Task: estimate the r2SCAN+rVV10 result for a bilayer of PtSSe (S-Pt-Se from the bottom) on GaS with its upper layer shifted 5/12 of the cell's long diagonal from AbbA AbC stacking (sites lettered from the bottom, anions in capitals, strained to a common lattice, AbbA BcA is at 1/3) (remark: not checked against measurements).
Answer: stacking energy ΔE referenced to AbbA BcA 10.92 meV per unit cell, d_int (distance between the layers' facing atomic planes) 3.100 angstrom and electrostatic potential step Δφ across the slab (vacuum above minus below) 544.2 mV